Computed values

HSE06 on r²SCAN geometries gives an O atom (bonded to 4 In; 3.09 Å from the defect) at interstitial H (charge +1; as a hydroxyl; nearest metals In at 2.4 Å, In at 2.7 Å, Zn at 2.8 Å, Ga at 2.8 Å and In at 2.9 Å) in a-InGaZnO₄ (remark: such values missed their lab check; a learned potential made the glass) a nuclear quadrupole coupling constant C_Q of ¹⁷O of 2.70 MHz.